Computed values

- Fe2AlB2 MAB phase, (101) slab: DFT-r2SCAN surface energy 2.3 J/m2
- hexagonal MnIrGa [No. 194], (21-30) slab: DFT-r2SCAN surface energy 1.7 J/m2
- Th2Se3 [P42/nmc], (001) surface: DFT-r2SCAN surface energy 0.6 J/m2
- Sr2MgGe2O7 [P-421m], (102) surface: DFT-r2SCAN surface energy 1.1 J/m2
- A15 Nb3Te, (100) slab: DFT-r2SCAN surface energy 1.9 J/m2
- orthorhombic TaPtCu [No. 62], (001) slab: DFT-r2SCAN surface energy 2.4 J/m2
- hexagonal La2Be2GeAs [No. 186], (0001) slab: DFT-r2SCAN surface energy 1.2 J/m2
- orthorhombic MnPdPt [No. 62], (210) slab: DFT-r2SCAN surface energy 1.6 J/m2
- hexagonal Mg7Ga4 [No. 187], (10-10) slab: DFT-r2SCAN surface energy 0.8 J/m2
- triclinic NO2 [No. 2], (011) slab: r²SCAN+rVV10 surface energy 0.2 J/m2
- rhombohedral Fe6SeO12 [No. 148], (01-12) slab: DFT-r2SCAN surface energy 1.0 J/m2
- monoclinic Zr4CrCo3As4 [No. 6], (10-1) slab: DFT-PBEsol surface energy 1.8 J/m2
- tetragonal ordered CuI0.75Br0.25 [No. 121], (112) slab: DFT-r2SCAN surface energy 0.1 J/m2
- YPd4Ga3 [P63/mmc], (10-16) surface: DFT-r2SCAN surface energy 1.2 J/m2
- cubic AlSb, (110) slab: r²SCAN+rVV10 surface energy 0.8 J/m2
- tetragonal BaCrS2 [No. 129], (111) slab: DFT-r2SCAN surface energy 0.6 J/m2